| Crystal | Symmetry | Theory | Energy of formation [eV/atom] | lab value |
|---|---|---|---|---|
| GdTiTaO6 | P21/c | r2SCAN meta-GGA | -3.5 | - |
| GeSi2O6 | C2/c | HSE06 hybrid DFT | -2.4 | - |
| Y2MoO6 | C2 | r2SCAN+U | -3.1 | - |
| gallium(II) sulfide (GaS) | C2/m | r2SCAN+rVV10 | -0.7 | GaS (P63/mmc): formation enthalpy -196 kJ/mol |
| lithium zinc germanate (Li2ZnGeO4) | Pc | r2SCAN meta-GGA | -2.0 | - |
| Ti6Au3Tl | P-6m2 | r2SCAN+rVV10 | 0.0 | - |
| CsNaSe2 | P63/mmc | r2SCAN+rVV10 | -1.0 | - |
| RbCa2Mo2O8(OH)·H2O | Cm | HSE06 hybrid DFT | -2.1 | - |
| Li2Mg30Zn8O39 | Pmm2 | r2SCAN meta-GGA | -2.6 | - |
| LaScSi2B2O10 | Pc | HSE06 hybrid DFT | -3.0 | - |
| CaN9 | I422 | r2SCAN meta-GGA | -0.2 | - |
| TiFe2Ni8Ga4Ge | P4/mmm | r2SCAN meta-GGA | -0.3 | - |
| W5Si6 | I4/mmm | r2SCAN meta-GGA | -0.2 | - |
| Ni6IrCu | Cmmm | r2SCAN meta-GGA | 0.0 | - |
| Pd5Se4 | P42/m | r2SCAN meta-GGA | -0.3 | - |
| WBe3 | P-3m1 | r2SCAN meta-GGA | -0.1 | - |